Computed values

crystal  space group  theory  shear modulus of elasticity [GPa]  Young modulus [GPa]
AlCrNiO4  P21  r²SCAN+U  75  199
Au4Dy3Pr2  P63/mcm  r2SCAN meta-GGA  11.6  32.8